{"compound": "Sm2Cu2Tl", "space_group": "P4/mbm", "method": "r²SCAN", "G [GPa]": 27, "tensile modulus [GPa]": 72}
{"compound": "MnPt6Sb", "space_group": "P4/mmm", "method": "r²SCAN", "G [GPa]": 66, "tensile modulus [GPa]": 180}
{"compound": "K3Au3Sb2", "space_group": "R-3m", "method": "HSE", "computed lowest direct bandgap [eV]": 1.41}
{"compound": "AgCuZnSnTe4", "space_group": "I-4", "method": "HSE", "computed electronic band gap [eV]": 0.63}
{"compound": "Ni4GaGe", "space_group": "Pmc21", "method": "r²SCAN", "calculated density [g/cm³]": 9.12, "formation energy with respect to competing phases [meV per atom]": -3, "crystal binding energy relative to isolated atoms [eV atom⁻¹]": 4.53, "Fermi-level density of states [per eV per atom]": 0.36}
{"compound": "Ba2SrTi2O7", "space_group": "I4/mmm", "system": "(001) surface plane", "method": "r²SCAN", "surface formation energy [J/m2]": 0.40}
{"compound": "Zn8PtSc15O32", "space_group": "C2/m", "method": "HSE", "remark": "the magnetic order is undecided", "net magnetic moment μ [μ_B/atom]": 0.02}
{"compound": "SrPd2Tl2", "space_group": "Pnma", "method": "r2SCAN, harmonic", "frequency of the lowest-lying optic mode at the Brillouin-zone centre (r²SCAN, imaginary taken as negative) [cm-1]": 25, "r2SCAN frequency of the highest-lying Γ phonon before the LO-TO correction [cm-1]": 163, "lowest r2SCAN vibrational frequency among modes that double the unit cell (negative for an imaginary mode) [cm-1]": 15, "r2SCAN imaginary soft-mode frequency (most negative value, 0 if none) [cm-1]": 0, "upper limit of the r2SCAN phonon spectrum [cm-1]": 169, "average phonon frequency (r2SCAN) [cm-1]": 88}
{"compound": "CeMgPd", "space_group": "P-62m", "method": "a learned potential, on slabs that it relaxed and DFT didn't", "average surface energy of the equilibrium crystal shape from slabs relaxed with a machine-learned potential rather than DFT [J/m2]": 1.134, "relative area of the predominant {hkl} family on the equilibrium crystal shape (ECS), from MLIP-optimized slabs without DFT reoptimization [%]": 38, "equilibrium crystal shape (ECS) flatness (slabs relaxed by ML potential, not DFT)": 1, "elongation of the Wulff polyhedron based on surface slabs relaxed by a machine-learned force field instead of DFT": 1.04, "equilibrium morphology sphericity (slabs optimised by ML potential, not by DFT)": 0.97}
{"compound": "Bi5CoFe4O15", "space_group": "P1", "method": "r²SCAN", "formation enthalpy [eV atom⁻¹]": -1.44}
{"compound": "Ir8SbAs23", "space_group": "Pm", "system": "(011) surface plane", "method": "r²SCAN", "surface formation energy [J/m2]": 1.38}
{"compound": "TiNbN2", "space_group": "P63/mmc", "method": "r²SCAN", "remark": "the magnetic order is undecided", "highest magnetic moment on any atom [Bohr magnetons]": 0.11, "magnetization [T]": 0.05, "absolute value of the spin polarization at E_F [%]": 2, "energy advantage of parallel spin alignment over the best alternative arrangement [meV per magnetic atom]": 1}
{"compound": "Cd2GeSiN4", "space_group": "I-4", "method": "r²SCAN", "net magnetic moment μ [μ_B/atom]": 0.00}
{"compound": "InNbO3", "space_group": "R-3", "method": "r2SCAN+rVV10", "area-normalized exfoliation energy [meV/Å²]": 18.83}
{"compound": "MgAu2Zn", "space_group": "Fm-3m", "system": "no spin", "method": "r²SCAN", "calculated density [g/cm³]": 12.22, "crystal binding energy relative to isolated atoms [eV atom⁻¹]": 2.93, "Fermi-level density of states [per eV per atom]": 0.238}
{"compound": "Sc5Si4", "space_group": "Cmce", "system": "(201) surface plane", "method": "r²SCAN", "electron work function [eV]": 3.90}
{"compound": "Cs2CdTe2", "space_group": "Ibam", "method": "r2SCAN+rVV10", "net magnetic moment μ [μ_B/atom]": 0.00}
{"compound": "In2TeO6", "space_group": "P321", "method": "r2SCAN+rVV10", "G [GPa]": 68, "tensile modulus [GPa]": 181}
{"compound": "Sc2SbTe", "space_group": "P63/mmc", "system": "(10-10) surface plane", "method": "r²SCAN", "electron work function [eV]": 3.89}
{"compound": "In32CP31", "space_group": "P-43m", "method": "r2SCAN+rVV10", "K_0 [GPa]": 71}
{"compound": "KRu2P2", "space_group": "I4/mmm", "method": "r²SCAN", "net magnetic moment μ [μ_B/atom]": 0.00}
{"compound": "La3ScO6", "space_group": "Ia-3", "method": "r²SCAN", "K_0 [GPa]": 124}
{"compound": "ZnBe2Te3", "space_group": "Imm2", "method": "r²SCAN", "formation enthalpy [eV atom⁻¹]": -0.49}
{"compound": "AgZnGaS3", "space_group": "I-42d", "system": "(103) surface plane", "method": "r2SCAN+rVV10", "surface formation energy [J/m2]": 0.64}